TASK on r2SCAN geometries predicts that SnO2 (P42/mnm) heavily doped with I to 1.1×10²¹ cm⁻³ (2.08% substitution of O) (neutral dopant array, unrelaxed cell (undoped r2SCAN lattice), site symmetry m, SOC off) (remark: not checked against measurements; another form is close in energy, and other methods may prefer it) has a n/ND of 1.